compound, system, method, remark, result
β-Si3N4(0001) slab with 6.0 F and 6.0 NH per nm² on its surface, "Hf atom (in C11H13Hf; bonded to 11 C, and to F of the surface) of reacted HfCp2Me2 (split into C11H13FHf (with F from the slab, with no bond to the surface) and CH3 (on Si)), θ = 0.67 nm⁻²", r2SCAN+rVV10, other products may be lower, shortest bond length Hf-C 2.24 Å; longest bond length Hf-C 2.53 Å; bond length Hf-F (to the surface) 1.96 Å; height above the adsorbate-free surface's top heavy atom 2.7 Å
"HfO2(-111) (monoclinic, hydroxylated, 2.3 terminal OH nm⁻² + 2.3 bridging OH nm⁻²)", "Hf atom (bonded to 12 C) of intact adsorbed HfCp2Me2, θ = 0.76 nm⁻²", r2SCAN+rVV10, -, shortest bond length Hf-C 2.26 Å; longest bond length Hf-C 2.54 Å; height above the adsorbate-free surface's top heavy atom 2.8 Å